Calculated properties

Within HSE06-D3(BJ)//r2SCAN+rVV10, the reaction O-H* + AsH3 → O-AsH2* + H2 on methylated amorphous SiO2 (a model of SiOCH), with 2.8 Si-CH3 and 1.4 OH per nm² (1.45 nm² cell) (remark: not checked against measurements; one patch of a glass that a learned potential made; the slab may have a lower form) is found to have a final-state energy with products adsorbed, relative to reactants at infinite separation of 0.25 eV, an E(separated products) − E(separated reactants) of 0.32 eV and a byproduct desorption energy, E_des of 0.07 eV.

The reaction HfCp(NMe2)3 → C11H22HfN3* + H* (by C-H scission; HfCp(NMe2)3 = (cyclopentadienyl)tris(dimethylamido)hafnium) at a full inhibitor layer of diethyl sulfide (bound by Et2S → C4H9S* + ½ H2; 2.7 per nm²) on clean Cu(111) surface (1.48 nm² cell, gas at 10 Pa) was studied in transition-state theory on rev-vdW-DF2//r2SCAN+rVV10 (remark: not checked against measurements; an unconfirmed saddle; with estimated vibrations), where its Arrhenius activation energy at 250 °C, relative to the adsorbed state equals 1.28 eV, its log10 of the forward rate constant from the adsorbed state (s⁻¹) at 250 °C equals 0.4 and its log10 of the reaction probability per impingement at T = 250 °C equals -13.6.